{"formula": "W3MoSe4Te4", "sg": "P-6m2", "case": "neutral selenium on the molybdenum site, 48 atoms per supercell, pure elements as reference", "xc": "mBEEF", "remark": "doubtful: it includes the strain energy of another functional's geometry", "defect formation energy [eV]": 4.71}
{"formula": "Zr6NO", "sg": "R-3", "xc": "DFT (r2SCAN)", "a [Å]": 5.657, "unit cell dimension c [Å]": 15.70}
{"formula": "Ag2TeSe4", "sg": "Pbam", "case": "phosphorus dopant on a selenium site (2-fold site), 1 of 16 replaced", "xc": "DFT (PBEsol)", "substitutional energy [eV]": 0.01}
{"formula": "TiAg3Zn12", "sg": "P4/mmm", "case": "neutral vacancy on the silver sublattice (site 2 of 2), cell size N_atoms = 32", "xc": "hybrid DFT (HSE06)", "average DOS within approximately ±0.4 eV of the Fermi level [states/eV per atom]": 0.276}